Within LDA, In-site Pb (Pb_In) (next to 2 As and 2 Sb) in Al3In3As4Sb2 [Cm] (on 1 of 9 sublattice sites) (remark: doubtful: it includes the strain energy of another functional's geometry) is found to have a substitution energy of 1.09 eV.

Te-site S (S_Te) (site 1 of 2) in mitrofanovite Pt3Te4 (on 1 of 16 sublattice sites) was studied in r2SCAN+D3(BJ)-ATM, where its substitution energy equals 0.23 eV.

Within r²SCAN, C-site N (N_C) in CsC2O2 [C2/m] (on 1 of 16 sublattice sites) is found to have a substitution energy of 2.13 eV.

Within r²SCAN, Al-site Si (Si_Al) (10-fold site) in Al2Ni [I4/mmm] (on 1 of 20 sublattice sites) is found to have a substitution energy of -0.02 eV.